* GaAs, Mn$_{\mathrm{Ga}}$ center, charge -1, spin 5/2, about Td symmetry, nucleus: As with 4 Ga at 2.44 to 2.45 Å, 6.2 Å from the atom with the most spin, mean of 12 alike: r2SCAN on HSE06 geometries (remark: the isotropic part lacks core polarization; in a test radical the isotropic part was over 25% off the all-electron value) ⁷⁵As isotropic hyperfine coupling constant a$_{iso}$ 4.86 MHz, ⁷⁵As anisotropic hyperfine constant b (A∥ = a + 2b) 0.54 MHz